First-principles data

hydroxyl-covered monoclinic HfO₂(-111) with OH densities of 2.3 nm⁻² (terminal) and 2.3 nm⁻² (bridging), C atom (bonded to H and 2 C; one of 4 alike) of intact adsorbed benzotriazole, surface coverage 0.76 nm⁻² by r2SCAN on r2SCAN+rVV10 geometries → Bader charge of C (ground state) 0.09 e, Bader charge of C (with the core hole, counting its charge) -1.23 e, adsorbate's gain of Bader electrons with the core hole (which overstates the charge transfer) 0.10, range of the initial-state C 1s shifts over the like atoms (highest less lowest) 0.21 eV
pristine α-Al₂O₃(0001), C atom (bonded to 3 H and N; one of 6 alike) of intact adsorbed SiH(NMe2)3, surface coverage 0.73 nm⁻² by r2SCAN on r2SCAN+rVV10 geometries → Bader charge of C (ground state) 0.37 e, Bader charge of C (with the core hole, counting its charge) -0.76 e, adsorbate's gain of Bader electrons with the core hole (which overstates the charge transfer) 0.11, range of the initial-state C 1s shifts over the like atoms (highest less lowest) 0.49 eV
bare Ir(111), C atom (in CH2; bonded to 2 H, and to 2 Ir of the surface) of the adsorbed product of the step Me* → CH2* + H* (earlier: Me is adsorbed alone), coverage 0.98 per nm² by r2SCAN on r2SCAN+rVV10 geometries (remark: the product may have lower forms) → Bader charge of C (ground state) -0.29 e, Bader charge of C (with the core hole, counting its charge) -1.03 e, adsorbate's gain of Bader electrons with the core hole (which overstates the charge transfer) 1.02
(10-10) surface of GaN with one NH₂ group bound to each outermost gallium atom and one hydrogen atom to each outermost nitrogen atom, C atom (in C6H6N; bonded to H and 2 C; one of 5 alike) of the adsorbed product of the step NH2* + aniline → NHPh* + NH3, surface coverage 1.01 nm⁻² by r2SCAN on r2SCAN+rVV10 geometries (remark: the product may have lower forms) → Bader charge of C (ground state) 0.01 e, Bader charge of C (with the core hole, counting its charge) -1.27 e, adsorbate's gain of Bader electrons with the core hole (which overstates the charge transfer) 0.15, range of the initial-state C 1s shifts over the like atoms (highest less lowest) 0.28 eV